| crystal | space group | theory | modulus of elasticity in shear [GPa] | elastic modulus [GPa] |
|---|---|---|---|---|
| Hf2Zr2Co2In5 | No. 10 | DFT (r2SCAN) | 63 | 156 |